Simulation summary

Sn3C2Ge [P63mc] (-1.5% biaxial strain in the (0001) plane) was studied in r²SCAN, where its computed energy gap equals 0.0 eV.